Compound, Case, Functional, Remark, Result
the gas-phase reaction CH3NC(CH3)NCO → CH3NCCH2 + NHCO, -, optB88-vdW//ωB97M-V, the same calculation in ωB97M-V missed its lab check on main-group barriers, ΔH‡_298 (single step) 161.7 kJ/mol
"H/Si(001)-(2×1), H-covered everywhere but the reaction site", "reaction SiH3* → SiH* + H2(g) (elimination from an adsorbed fragment; the group's H leaves with one of its own H atoms) at the two atoms of one dimer (Si-SiH3 and Si-H), surface cell area 2.36 nm²", RPBE//r²SCAN+rVV10, not checked against measurements, "reaction barrier 1.99 eV; barrier for the back reaction of the adsorbed products 0.11 eV; E_a,overall incl. desorption (largest energy increase from any state to a later one) 2.10 eV"